rev-vdW-DF2 predicts that Si on B's site in free-standing monolayer h-BN (remark: depends on the cell's size; not checked against measurements) has a formation energy when neutral (from diamond-structure Si and α-B) of 3.01 eV. rev-vdW-DF2 gives Fe adatom on a freestanding 2H-WS₂ monolayer (remark: not checked against measurements) a neutral-state formation energy with body-centred cubic iron as the reference phase of 3.07 eV. HSE gives free-standing 2H-WTe₂ monolayer with Re at the W site (remark: a hybrid suits the metal reservoir poorly; a lower bound, as the guest's own compounds aren't counted; not checked against measurements) a neutral-state formation energy at W-rich chemical potentials, with hexagonal close-packed rhenium as the Re source of 0.83 eV and a neutral-state formation energy at Te-rich chemical potentials, with hexagonal close-packed rhenium as the Re source of 0.44 eV. HSE predicts that Ge on S's site in free-standing monolayer 1T-HfS2 (remark: not checked against measurements) has a formation energy when neutral (from diamond-structure Ge and α-S) of 4.79 eV. r2SCAN+rVV10 predicts that 2V_S (adjacent, on opposite sides of the layer) in free-standing monolayer 1T-PtS₂ (remark: not checked against measurements) has a neutral formation energy referenced to α-S of 4.46 eV, a formation energy of the neutral defect under Pt-rich conditions of 3.35 eV and a formation energy of the neutral defect under S-rich conditions of 4.46 eV. HSE predicts that free-standing 2H-MoS₂ monolayer with Si at the Mo site (remark: a lower bound, as the guest's own compounds aren't counted; not checked against measurements) has a neutral dopant formation energy in Mo-rich conditions with diamond-structure Si as the dopant reference of 4.42 eV and a neutral dopant formation energy in S-rich conditions with diamond-structure Si as the dopant reference of 1.50 eV. r2SCAN+rVV10 gives substitutional Mo on the Zr site in freestanding 1T-ZrSe₂ monolayer (remark: a lower bound, as the guest's own compounds aren't counted; not checked against measurements) an E_form of the neutral defect, Zr-rich, Mo reference: bcc bulk of 3.89 eV and an E_form of the neutral defect, Se-rich, Mo reference: bcc bulk of -0.60 eV. HSE predicts that substitutional Cr on the Pt site in freestanding 1T-PtSe₂ monolayer (remark: a hybrid suits the metal reservoir poorly; not checked against measurements) has a formation energy when neutral (from bcc Cr and fcc Pt) of 0.14 eV. r2SCAN+rVV10 predicts that substitutional defect O_Sn in an unsupported SnO sheet one monolayer thick (remark: the same atoms are lower as another defect; depends on the cell's size; not checked against measurements) has a ΔHf of the neutral defect from O₂ gas and α-Sn of 3.53 eV, a formation energy of the neutral defect under Sn-rich conditions of 6.17 eV and a formation energy of the neutral defect under O-rich conditions of 0.90 eV. HSE predicts that substitutional In on the Sn site in freestanding 1T-SnS₂ monolayer (remark: a lower bound, as the guest's own compounds aren't counted; not checked against measurements) has a formation energy of the neutral defect (Sn-rich, In from solid In) of 1.13 eV and a formation energy of the neutral defect (S-rich, In from solid In) of -0.23 eV. r2SCAN+rVV10 predicts that Al on Te's site in free-standing monolayer 2H-MoTe2 (remark: not checked against measurements) has a formation energy when neutral (from fcc Al and solid Te) of 2.33 eV. r2SCAN+rVV10 predicts that an adatom of Cl on free-standing monolayer InSe (remark: not checked against measurements) has a neutral-state formation energy with gaseous Cl₂ as the reference phase of -0.10 eV. HSE gives substitutional Re on the Hf site in freestanding 1T-HfSe₂ monolayer (remark: a hybrid suits the metal reservoir poorly; a lower bound, as the guest's own compounds aren't counted; not checked against measurements) a neutral-state formation energy at Hf-rich chemical potentials, with hexagonal close-packed rhenium as the Re source of 4.38 eV and a neutral-state formation energy at Se-rich chemical potentials, with hexagonal close-packed rhenium as the Re source of -0.27 eV. r2SCAN+rVV10 gives CO on Se's site in free-standing monolayer 2H-MoSe2 (remark: not checked against measurements) a formation energy when neutral (from graphite, O2 gas and solid Se) of 0.84 eV. rev-vdW-DF2 predicts that nickel adatom on free-standing single-layer phosphorene (remark: not checked against measurements) has a formation energy of the neutral defect relative to bulk fcc Ni of 0.74 eV. rev-vdW-DF2 gives the cross-layer O_SeV_Se complex in suspended monolayer 2H-WSe₂ (remark: a lower bound, as the guest's own compounds aren't counted; not checked against measurements) an E_f (q = 0, W-rich, μ_O from O₂ gas) of -0.82 eV and an E_f (q = 0, Se-rich, μ_O from O₂ gas) of 0.66 eV. r2SCAN+rVV10 gives substitutional defect P_Se in an unsupported GaSe sheet one monolayer thick (remark: not checked against measurements) a formation energy when neutral (from black P and solid Se) of 1.76 eV. HSE predicts that substitutional S on the Se site in freestanding 1T-SnSe₂ monolayer (remark: a lower bound, as the guest's own compounds aren't counted; not checked against measurements) has a neutral-state formation energy at Sn-rich chemical potentials, with alpha-phase sulfur as the S source of -0.66 eV and a neutral-state formation energy at Se-rich chemical potentials, with alpha-phase sulfur as the S source of -0.05 eV. r2SCAN+rVV10 gives substitutional defect C_S in an unsupported GaS sheet one monolayer thick (remark: not checked against measurements) a formation energy when neutral (from graphite and α-S) of 4.45 eV. rev-vdW-DF2 gives N_S in free-standing puckered monolayer SnS (remark: a lower bound, as the guest's own compounds aren't counted; not checked against measurements) an E_f (q = 0, Sn-rich, μ_N from N₂ gas) of 1.76 eV and an E_f (q = 0, S-rich, μ_N from N₂ gas) of 2.60 eV. r2SCAN+rVV10 predicts that Sn-for-S substitution in suspended single-layer penta-PdS₂ (remark: depends on the cell's size; not checked against measurements) has a formation energy when neutral (from α-Sn and α-S) of 1.20 eV. r2SCAN+rVV10 gives substitutional defect In_Bi in an unsupported BiOCl sheet one monolayer thick (remark: not checked against measurements) a formation energy in the 0 charge state from solid In and solid Bi of -0.27 eV. rev-vdW-DF2 predicts that P-for-Se substitution in suspended single-layer penta-PdSe₂ (remark: a lower bound, as the guest's own compounds aren't counted; not checked against measurements) has an E_f (q = 0), Se-rich, μ_P from black P of 0.58 eV and an E_f (q = 0), Pd-rich, μ_P from black P of 0.39 eV.